Simulation summary

Formula	Symmetry	System	Functional	Remark	Result	experimental value
rhombohedral CdMgTe₂	R3m	-	the study of doping limits (r2SCAN, against HSE06's band edges)	-	n-type doping limit below the conduction-band bottom -0.16 eV; p-type doping limit above the valence-band top 0.03 eV	-
gamma-copper(I) bromide	F4̄3m	-	HSE06 hybrid DFT	-	calculated least direct gap 2.22 eV; calculated band gap with spin-orbit coupling 2.16 eV	band gap 2.94 eV (298 K)
zinc-blende InSb	F-43m	-	DFT (PBEsol)	-	shear modulus 21 GPa; Young's modulus 54 GPa	shear modulus 24.2 GPa (zincblende, isotropic polycrystal average), Young's modulus 61.9 GPa (zincblende, isotropic polycrystal average)
orthorhombic LiRb₂AsO₄	Cmc2₁	Hᵢ defect	r2SCAN, against HSE06's band edges	-	defect's donor level, below the conduction-band bottom 2.04 eV; defect's deepest level, from the nearer band edge 2.04 eV; defect's acceptor level, above the valence-band top 3.63 eV; formation energy of interstitial H⁺ at the valence-band top, from H2 gas -1.67 eV	-
zinc-blende gallium arsenide	-	Alᵢ defect	a hydrogen-like model (on r2SCAN's band mass)	a hydrogen-like estimate	defect's donor level by DD-RSH-CAM, below the conduction-band bottom 0.01 eV	-
tetragonal Ga₂TeSe₂	I4₁md	v(Se)⁰ defect	r2SCAN meta-GGA	-	change of the net moment by a vacancy 0.00 μB	-
AgC3O5N5	P21/c	-	r2SCAN meta-GGA	-	shear modulus 7 GPa; Young's modulus 17 GPa	-
LiNbO3-type ULiO₃	-	-	r2SCAN meta-GGA	-	largest atomic moment 0.92 μB; magnetisation 0.00 T; lead of parallel spins over the best other order -7 meV per magnetic atom	-
monoclinic SnSc₂Te₄	C2/m	-	r2SCAN meta-GGA	-	energy of the cheapest swap of two unlike atoms 0.56 eV	-
tetragonal CuDyOSe	P4/nmm	-	HSE06 hybrid DFT	without spin-orbit coupling	complexity factor of the holes in HSE06 5.6; hole mass in HSE06, in the lightest direction 0.53 mₑ; hole mass in HSE06, in the heaviest direction 2.25 mₑ; least vertical distance from the holes' band to the next, near its edge, in HSE06 0.00 eV; assured complexity factor of the holes in HSE06 5.6; assured density-of-states mass of the holes in HSE06 2.23 mₑ	-
rhombohedral Ag₁₇Pt₉Sb(0001)	R3m	-	r2SCAN meta-GGA	-	surface energy 0.94 J/m²	-
orthorhombic KLaSiC₄N₈	P2₁2₁2	-	r2SCAN+rVV10	-	volume 16.3 Å³ per atom	-
monoclinic InBiSeS₂	P2₁/m	-	r2SCAN meta-GGA	-	magnetic moment 0.00 μB per atom	-
triclinic VAgP₂Se₆	P1	-	r2SCAN+rVV10	-	barrier to sliding 1.81 meV/Å²	-
TiPt2Cu	P4/mmm	-	r2SCAN meta-GGA	-	bulk modulus 217 GPa	-
orthorhombic CoTiP	Pnma	-	r2SCAN meta-GGA	-	shear modulus 142 GPa; Young's modulus 352 GPa	-